Ta (Im-3m), Pd migration by the vacancy mechanism, path: the lowest for long-range travel, on Ta's site, paired with a vacancy of Ta by RPBE (remark: the same calculation in PBEsol missed its lab check) => migration volume (positive if pressure raises the barrier) 2.0 Å³, slope of the migration barrier with tensile biaxial strain in the (110) plane (minimum over orientations) -36 meV/%, slope of the migration barrier with tensile biaxial strain in the (110) plane (maximum over orientations) -9 meV/%, slope of the migration barrier with tensile strain under uniaxial stress along [100] -6 meV/%
fragmentation of adsorbed SiH2I2 into adsorbed SiHI2 and one hydrogen adatom on the Si-terminated (111) face of C54 TiSi2 precovered with chlorine at an areal density of 10.3 atoms/nm², 1.36 nm² surface supercell by r2SCAN+rVV10//rev-vdW-DF2 (remark: the same calculation in rev-vdW-DF2 missed its lab check on clean surfaces' barriers; the layer has a lower arrangement that the search missed; the surface itself rearranges; counts from the reactant's rearranged layer; may include a further rebuilding of the surface; the barrier may be too low, as DFT didn't follow the whole path) => energy of the transition state relative to the gas-phase reactant 1.12 eV